Computed values

compound; symmetry; system; method; remark; result
monoclinic Ca₂Zn₂Bi₃; C2/m; (010)-oriented surface, Ca₂Zn₂Bi₃ termination above Ca₂Zn₂Bi₃; r2SCAN+rVV10; -; scalar surface stress ½ Tr f (positive if tensile) 0.5 N/m
cubic SrMoO3; Pm-3m; (111) surface, ending in SrO3 over Mo; DFT-r2SCAN; -; work function 2.7 eV
trigonal ordered MoSe₁.₅S₀.₅; P3m1; Se self-interstitial (Seᵢ), in the growth that favours it most; r2SCAN+rVV10 with HSE06 band edges; -; "defect formation energy at the valence band maximum (q = +1) 3.45 eV; defect formation energy at the valence band maximum (q = 0) 3.73 eV; defect formation energy at the valence band maximum (q = -1) 4.88 eV; defect formation energy at the valence band maximum (q = -2) 5.75 eV"
TlDySe2; R-3m; Dy on Tl's site; r2SCAN+rVV10 with HSE06 band edges; further charges may be stable; "number of unpaired non-4f electrons (q = +2) 0.00; number of unpaired non-4f electrons (q = +1) 1; number of unpaired non-4f electrons (q = 0) 0.00"
wurtzite aluminium arsenide; P6₃mc; Si dopant on an Al site (Si_Al); r2SCAN with HSE06 band edges; -; "zero-phonon line (ZPL) for hole capture at q = 0 2.04 eV; reorganization energy for hole capture by the q = 0 defect 0.15 eV; avg. phonon energy (h⁺ capture at q = 0) 33 meV; lower-bound estimate of the Huang–Rhys parameter S for hole trapping in charge state 0 4.6; classical nonradiative hole-trapping barrier (defect charge 0 before capture) 5.83 eV; emission peak energy for radiative hole capture in charge state 0 1.89 eV"
monoclinic hafnium(IV) oxide; -; C-Sn pair (C_O–Sn_Hf); DFT-r2SCAN; -; "Eb (positive means attraction) for (C_O-Sn_Hf) (q = +4) from C_O (q = +4) + Sn_Hf (q = 0) 0.47 eV; Eb (positive means attraction) for (C_O-Sn_Hf) (q = +2) from C_O (q = +2) + Sn_Hf (q = 0) 0.86 eV; Eb (positive means attraction) for (C_O-Sn_Hf) (q = -2) from C_O (q = -2) + Sn_Hf (q = 0) 0.87 eV"
ScWN3; R3c; interstitial H; DFT-HSE06; -; "(+/0) donor level above the valence band 2.44 eV; (+/0) donor level below the conduction band 0.00 eV"
zinc-blende BeS; F-43m; Be and S on each other's sites, charge: 0; DFT-r2SCAN; ends as another defect, in which an exchanged atom lies far from the site that it was given; site-exchange energy for two neighboring atoms 11.08 eV